DFT results

With r2SCAN meta-GGA, we obtain for Ga1 Mg5 Zn4 (space group P4/mmm) a volume of 18 Å³ per atom.
With r2SCAN meta-GGA, we obtain for Ca4 Ni1 Zn3 (space group Pmm2) a volume of 25 Å³ per atom.
Calculations on Rb4LiCe3Te8 (space group R-3m) with r2SCAN+rVV10 yield a volume of 38 Å³ per atom.
Calculations on V5CrRu4 (space group P4/mmm) with r2SCAN meta-GGA yield a volume of 13 Å³ per atom.
Calculations on O1 Sc2 Y2 (space group P4/mmm) with r2SCAN meta-GGA yield a volume of 22 Å³ per atom.
Calculations on Ac5 Am1 (space group Cmmm) with r2SCAN meta-GGA yield a volume of 45 Å³ per atom.
Calculations on Co1 Pt3 Sc2 Si4 (space group P-4m2) with r2SCAN meta-GGA yield a volume of 16 Å³ per atom.
Calculations on Ti2Ni3Sn2 (space group R3m) with r2SCAN meta-GGA yield a volume of 15 Å³ per atom.
Calculations on Hf3 In2 Pd4 (space group P-3m1) with r2SCAN meta-GGA yield a volume of 18 Å³ per atom.
With r2SCAN meta-GGA, we obtain for Ir1 Nb2 Ti8 (space group C2/m) a volume of 17 Å³ per atom.
With r2SCAN meta-GGA, we obtain for Pt2Ga2Bi (space group I4/mmm) a volume of 19 Å³ per atom.
With r2SCAN meta-GGA, we obtain for As4 Mo1 Ti1 (space group Cm) a volume of 17 Å³ per atom.